Simulation summary

An As atom (bonded to 3 H, and to Ti of the surface) of intact adsorbed AsH3 on clean (101)-oriented anatase-type TiO2 surface (at a coverage of 0.86/nm²) was studied in r2SCAN ΔSCF on r2SCAN+rVV10 geometries (remark: its lab check passed, but had no case like this; its calibration, in a metal, may not carry over), where its As 3d5/2 binding energy (referenced to the vacuum level of the adsorbate-free surface, calibrated to one measured line) equals 48.52 eV.

A nearest-neighbor W_Hf–H_i pair in monoclinic hafnium(IV) oxide (charge -1, spin 1, about C1 symmetry, nucleus: O with 3 Hf at 2.15 to 2.19 Å and 1 W at 2.28 Å, 2.28 Å from the atom with the most spin) was studied in DD-PBE0 on HSE06 geometries, where its isotropic part of the ¹⁷O hyperfine tensor equals -7.67 MHz, its ¹⁷O anisotropic hfi parameter (A∥ − a)/2 equals -2.68 MHz, its eQV_zz/h at the ¹⁷O nucleus equals -0.51 MHz and its spin density integrated over the atom's Voronoi cell equals 0.058 electrons.

The recoil ejection of TiO2 from the surface of TiN(100) after 1.4 per nm² N-to-2 O replacements on the bare surface (TiO2 with its shared ligands kicked outward normal to the surface, its Ti bonded to 4 surface N atoms and its O atoms making 4 bonds to surface Ti, Ti 1.65 Å under the uppermost atom, 0.71 nm², 0 K) was studied in r2SCAN molecular dynamics (remark: not checked against measurements; a weaker kick sends it skimming sideways, and might free it in the end; the threshold for a recoil of one of its atoms alone could be quite different), where its minimum recoil kinetic energy needed to escape the surface equals 12.5 eV and its minimum recoil energy for ejection over the removal energy at frozen geometry equals 1.06.

An O atom (neighbours In at 2.11 Å (which has 5 O), In at 2.16 Å (5 O), In at 2.19 Å (6 O), Zn at 2.19 Å (5 O)) in amorphous mixed oxide of indium, gallium and zinc in the atomic proportions 5:1:6 (defect-free, melt-quenched sample 5, broadened by 1 eV, energy scale aligned to the experimental peak of ZnO) was studied in r2SCAN with half a core hole (remark: not checked against measurements; a learned potential made the glass), where its σ_peak (O K-edge absorption, 1st of 2 peaks) equals 1.49 Mb and its O K-edge absorption cross section at the 2nd of 2 peaks equals 0.87 Mb.

The ligand transfer O* + COF2 → O-COF* + F*, which hands F to a top Zr atom (originally bonded to 6 O) on clean m-ZrO2(-111) (1.33 nm^2 surface supercell) was studied in rev-vdW-DF2//r2SCAN+rVV10 (remark: not checked against measurements; a higher saddle may lie on the way; a lower path may exist; the ligand ends on another atom; the saddle covers only a later part of the step; the saddle covers only part of the step), where its Eb,rev equals 1.25 eV.

the net deposition reaction Ni(CO)4 (g) + 2 Si2H6 (g) -> NiSi2 (s) + 4 CO (g) + 2 H2 (g) + 2 SiH4 (g) was studied in r2SCAN+rVV10//rev-vdW-DF2 (remark: this method missed its lab check, putting depositions too far uphill), where its electronic energy of reaction equals 1.28 eV, its ΔG at 200 °C with each gas at 1 bar equals -1.83 eV, its ΔG at 300 °C with each gas at 1 bar equals -2.41 eV and its ΔG at 400 °C with each gas at 1 bar equals -2.99 eV.

the reaction Ti(N(CH3)2)2(Cp)* → Ti(N(CH3)2)2* + (Cp)* on Si/Ti-terminated C54-TiSi2(131) (axes a < b < c) was studied in rev-vdW-DF2 (remark: this method puts whole depositions too far uphill), where its reaction energy for separately adsorbed reactants and products equals -0.74 eV.

Within r2SCAN+rVV10, polar orthorhombic (Pca21) HfO2 with Ca on 3.12% of the cation sites and Ta on 6.25% of the cation sites (stress-free, one quasi-random Hf29Ta2CaO64 cell, lowest unconstrained path found for polarization reversal in 32 formula units) (remark: not checked against measurements) is found to have a ΔEsw (switching barrier) of 57.3 meV per formula unit.

Within DD-PBE0 on HSE06 geometries, a nearest-neighbor Si_Ga–Si_Ga pair in zinc-blende gallium monophosphide in #216 (q = +1, S = 1/2, approximately C_2v symmetry) is found to have a spin population summed over all Ga atoms of 0.25 electrons, a spin population summed over all P atoms of 0.43 electrons and a spin population summed over all Si atoms of 0.32 electrons.

Diffusion of interstitial Cr in hexagonal pentatitanium trisilicide in #193 was studied in r²SCAN (remark: not checked against measurements; too small to resolve in some methods), where its energy barrier for migration parallel to [001] equals 0.44 eV and its activation energy for migration in three dimensions equals 2.41 eV.

Within G0W0@ωB97X-D3(BJ)//ωB97X-D3(BJ), gaseous InFI (name: fluoroiodoindium) (remark: not checked against measurements) is found to have an IE of occupied level 7, numbered from the top with degenerate levels merged of 15.0 eV, an IE of occupied level 8, numbered from the top with degenerate levels merged of 21.1 eV, an IE of occupied level 9, numbered from the top with degenerate levels merged of 25.7 eV, an IE of occupied level 10, numbered from the top with degenerate levels merged of 25.9 eV and an IE of occupied level 11, numbered from the top with degenerate levels merged of 34.3 eV.

an antiparallel bilayer of MoGe2N4 in AbBcBbA CbBaBbC stacking (sites labeled bottom to top, uppercase for anions and lowercase for cations) was studied in r2SCAN+rVV10 (remark: not checked against measurements), where its energy of this stacking minus that of AbBcBbA BaAcAaB stacking equals 48.04 meV per unit cell.

the reaction ZrBr* → Zr* + Br* on Si-terminated ZrSi2(021) (axes c < a < b) was studied in r2SCAN+rVV10//rev-vdW-DF2 (remark: this method puts whole depositions too far uphill), where its reaction energy for separately adsorbed reactants and products equals 0.59 eV.

A Zn atom (bonded to 4 O; 3.48 Å from the defect) at an O vacancy (charge 0; the missing O was bonded to 2 Ga and 1 Zn; nearest metals Ga at 1.3 Å, Zn at 1.8 Å, Ga at 2.4 Å, Ga at 2.9 Å and Zn at 3.5 Å) in amorphous ternary oxide containing gallium and zinc in a mole ratio of 5 to 1 was studied in HSE06 on r2SCAN geometries (remark: such values missed their lab check; a learned potential made the glass), where its nuclear quadrupole coupling constant C_Q of ⁶⁷Zn equals 16.9 MHz.

oxygen interstitial close to the amorphous ZrO2/amorphous Al2O3 interface (amorphous ZrO2 layer, 3.2 Å away from interface 2, bonded to 2 oxygen when the charge is +2 and to 3 zirconium when it is -2) was studied in HSE (remark: one site in one model; this method missed its lab check), where its defect level (+1/0) above EV of a-ZrO2 equals 1.24 eV, its E_CBM(a-ZrO2) − ε(+1/0) equals 3.83 eV, its defect level (+1/0) above EV of a-Al2O3 equals 0.85 eV, its E_CBM(a-Al2O3) − ε(+1/0) equals 4.58 eV, its defect level (0/-2) above EV of a-ZrO2 equals 1.80 eV and its E_CBM(a-ZrO2) − ε(0/-2) equals 3.27 eV.

Within HSE, the Mg_i defect in cubic lanthanum sesquioxide in #206 (using elemental reference phases for the atomic chemical potentials) (remark: a lower state may be missing; not checked against measurements) is found to have an E_form at the VBM (q = +2) of -6.12 eV.

The reaction Si-H + HBr → Si-Br + H2 of one molecule with one Si-H bond in hydrogenated amorphous silicon carbonitride (SiCN:H) with 21% H (modelled as Si46N32C26H28) (at one 1.5 Å bond picked as typical, with the attacked Si bonded to H at 1.50, C at 1.82, C at 1.84 and C at 1.88 Å, and the leaving H to 1 Si, at the transition state) was studied in r2SCAN+rVV10 (remark: the glass is a bond-switching model; other bonds change too), where its Bader charge on the attacked Si atom equals 2.72 e, its net atomic charge of the leaving H from Bader analysis equals -0.30 e, its Bader charge on the Br atom of the molecule equals -0.60 e and its Bader effective charge of the H atom that undergoes transfer equals 0.18 e.

A nearest-neighbor Ti_Si–V_N pair in β-trisilicon tetranitride (N site type: 3 × Si at mean 1.73 Å, spin polarization 0 μB at q = -1 and 1 μB at q = -2, metastable minimum used for q = -2) was studied in DD-r2SCAN (remark: such values missed their lab check), where its vertical emission energy for radiative capture of an electron by the defect in charge state -1 equals 1.66 eV, its vertical optical transition energy for electron ionization at q = -2 equals 2.99 eV, its vertical PL energy, valence band hole captured by the defect at q = -2 equals 3.96 eV and its vertical photoionization energy for hole emission from charge state -1 equals 5.29 eV.

a shorted capacitor of wurtzite AlN (0001) between Pt(111) electrodes (8 cation planes thick, fcc Pt strained to fit the film, abrupt single-domain model, with 1/3 H added for each outermost cation at its top interface, polarized toward the top interface, planes counted from the interface that the polarization points away from) was studied in r2SCAN+rVV10 (remark: not checked against measurements; an electrode reconstructed), where its electronic density of states D(EF) in cation layer 1 equals 0.0063 per eV per cation, its electronic density of states D(EF) in cation layer 2 equals 0.0012 per eV per cation, its electronic density of states D(EF) in cation layer 3 equals 0.00013 per eV per cation, its electronic density of states D(EF) in cation layer 4 equals 2.3e-05 per eV per cation, its electronic density of states D(EF) in cation layer 5 equals 5.7e-05 per eV per cation and its electronic density of states D(EF) in cation layer 6 equals 0.00030 per eV per cation.

Within r2SCAN+rVV10, the removal of one surface atom as NH3(g) on HCl-loaded (8.1 per nm²) GaN(10-10) with one NH2 bound to each top Ga and one H bound to each top N (0.99 nm^2 surface supercell) (remark: not checked against measurements; an upper bound) is found to have a minimum removal energy over the sites sampled, any ligands coming from the surface of 0.71 eV.

Within rev-vdW-DF2, nitrogen outdiffusion at the niobium (110) surface (1.6 N atoms/nm², from the lowest-energy site at a depth of 2.15–4.3 Å to the lowest-energy site within 2.15 Å below the surface) (remark: this method missed its lab check) is found to have an overall activation energy (no ZPE) of 1.89 eV, a zero-point energy (ZPE) contribution to the activation barrier of -0.03 eV and a ν0(300 °C) of 8.6e+12 s⁻¹.

the aqueous cleavage of the Si-O bond of Si-OH at a bridgehead of the cage Si(OSiH2O)3SiH (a cluster model of SiO2) by OH⁻ (3 extra explicit H2O, [etchant] = 1 M, associative pathway) was studied in r2SCAN-D4/SMD//B3LYP-D4 (remark: this method missed its lab check), where its Gibbs free energy of association of the separated reactants into the reactant complex at 25 °C equals -19.2 kJ mol⁻¹, its Gibbs free energy of the first transition state (Si-O bond formation and H transfer) relative to the separated reactants at 25 °C equals 43.5 kJ mol⁻¹, its G_rel of the intermediate (adduct, 25 °C, separated reactants as reference) equals 2.7 kJ mol⁻¹, its G_rel(TS2) at 25 °C (Si–O bond rupture, isolated reactants = 0) equals 46.5 kJ mol⁻¹ and its G(product complex) − G(separated reactants) at 25 °C equals -19.9 kJ mol⁻¹.

Within harmonic transition-state theory on rev-vdW-DF2, the reaction Si3H8* → SiH3SiH2SiH2* + H* on Si-terminated tetragonal MoSi2(112) precovered with 9.7 CO per nm² (cell cross-section 1.24 nm^2) (remark: this method missed its lab check on clean surfaces' barriers; the layer has a lower arrangement that the search missed; the surface itself rearranges; counts from the reactant's rearranged layer; the top may be too high, as its layer is in a higher form than the reactant's; may include a further rebuilding of the surface; any barrier to entering the layer is left out) is found to have a log10 of the reactive sticking coefficient at 300 °C, neglecting site blocking by the layer of -15.7.

Within DD-r2SCAN, a nearest-neighbor Bi_Ge–N_Ge pair in diamond-cubic germanium in #227 (ground-state structure at each charge state q) is found to have a lowest principal value of the force dipole tensor at defect charge q = 0 (positive when it dilates the crystal) of -9.4 eV, an intermediate principal elastic dipole component, charge 0 (sign convention: positive = expansive) of -9.4 eV and a largest eigenvalue of the defect force-dipole tensor at charge 0 (positive when the defect expands the lattice) of 8.9 eV.